Simulation summary

compound	case	functional	remark	E(+2/+1) − EV, with EV of amorphous InGaZnO4 [eV]
an O vacancy with added S near the interface of amorphous SiO2 on amorphous InGaZnO4	5.6 Å into the amorphous SiO2 from interface 1	TASK	one site in one model; one charge is only metastable; includes a wider rearrangement of the stack; the same calculation in HSE06 missed its lab check	-0.03